DFT results

| Formula | Case | Theory | Remark | Result |
|---|---|---|---|---|
| amorphous Al2O3 with 7.2 OH per 100 Å² of surface | reaction OH* + ethanedithiol → C2H5S2* + H2O (ethanedithiol = 1,2-ethanedithiol), supercell area 1.11 nm², p_gas = 10 Pa | transition-state theory on optB88-vdW//r2SCAN+rVV10 | r2SCAN+rVV10 missed its lab check on sticking probabilities; one patch of a glass that a learned potential made; the slab has a lower form | Arrhenius activation energy of the reaction from the adsorbed state (250 °C) 0.58 eV; log10 of the rate constant of the reaction from the adsorbed state in s⁻¹ (250 °C) 5.8; log10 of the reverse rate constant in s⁻¹ (250 °C) 10.9; log10 of the reaction probability per collision (250 °C) -2.6 |
| amorphous SiO2 with 4.1 OH per 100 Å² of surface | reaction Ru(tmm)(CO)3 → Ru(tmm)(CO)2* + CO (Ru(tmm)(CO)3 = tricarbonyl(trimethylenemethane)ruthenium) at a full inhibitor layer of methanesulfonic acid (bound by MeSO3H + OH* → CH3SO3* + H2O; 3.4 per nm²), less one molecule per cell,, supercell area 1.45 nm², p_gas = 10 Pa | transition-state theory on ωB97M-V//r2SCAN+rVV10 | not checked against measurements; one patch of a glass that a learned potential made; the slab has a lower form; with estimated vibrations | Arrhenius activation energy of the reaction from the adsorbed state (250 °C) 1.66 eV; log10 of the rate constant of the reaction from the adsorbed state in s⁻¹ (250 °C) -4.1; log10 of the reaction probability per collision (250 °C) -14.4 |
| bare (0001) face of ruthenium | reaction Ru(dmbd)(CO)3 → C9H9O3Ru* + H* (by C-H scission; Ru(dmbd)(CO)3 = tricarbonyl(2,3-dimethylbutadiene)ruthenium) at a full inhibitor layer of acetic acid (bound by AcOH → C2H3O2* + ½ H2; 7.6 per nm²), less one molecule per cell,, supercell area 1.57 nm², p_gas = 10 Pa | transition-state theory on optB88-vdW//r2SCAN+rVV10 | not checked against measurements; with estimated vibrations | Arrhenius activation energy of the reaction from the adsorbed state (250 °C) 2.12 eV; log10 of the rate constant of the reaction from the adsorbed state in s⁻¹ (250 °C) -8.7; log10 of the reaction probability per collision (250 °C) -22.1 |
| amorphous Si3N4 with 4.3 NH2 and 4.3 NH per nm², carrying the product of N-H* + Mo(NMe2)4 → N-Mo(NMe2)3* + HNMe2 | reaction Mo(NMe2)3* + H2 → MoH(NMe2)2* + HNMe2, supercell area 1.16 nm², p_gas = 10 Pa | transition-state theory on HSE06-D3(BJ)//r2SCAN+rVV10 | not checked against measurements; its edge-sharing tetrahedra may be unusually reactive; one patch of a glass that a learned potential made; the reference surface relaxed to a lower form; the slab has a lower form | Arrhenius activation energy of the reaction from the adsorbed state (250 °C) 0.86 eV; log10 of the rate constant of the reaction from the adsorbed state in s⁻¹ (250 °C) 4.9; log10 of the reaction probability per collision (250 °C) -12.9 |